Simulation summary

formula; case; method; remark; result
Fe replacing Al or Ga at the interface of Al0.25Ga0.75N grown on GaN(0001); 2.85×10¹⁴ cm⁻²; r2SCAN; -; "dopant energy at the interface relative to that in bulk GaN -0.01 eV; dopant energy at the interface relative to that in bulk Al0.25Ga0.75N 0.00 eV; partitioning energy (bulk Al0.25Ga0.75N minus bulk GaN) -0.01 eV; band offset shift (Al0.25Ga0.75N − GaN) 0.01 eV"
Si0.75Ge0.25/Si(001) heterostructure with an interfacial Ge or Si atom replaced by B; 1.69×10¹⁴ cm⁻²; r2SCAN; the alloy is an ordered stand-in; "segregation energy from bulk Si -0.09 eV; dopant energy at the interface relative to that in bulk Si0.75Ge0.25 0.02 eV; partition energy ΔE_part (Si0.75Ge0.25 − Si) -0.11 eV"
B_Si substitutional defect at the interface between Al(001) and Si(001); 1.69×10¹⁴ cm⁻²; r2SCAN; "the contact is strongly strained; a lone dopant may differ; an idealized interface; this method failed its lab check"; segregation energy from bulk Si -0.54 eV
interfacial W occupying the Ti site in the C54-TiSi2(111)/Si(001) contact; 1.12×10¹⁴ cm⁻²; r2SCAN; "an idealized interface; this method failed its lab check"; "energy change on moving the dopant from bulk C54-phase TiSi2 to the interface -0.03 eV; electron barrier change due to interface doping, ΦBn(doped) − ΦBn(clean) -0.02 eV"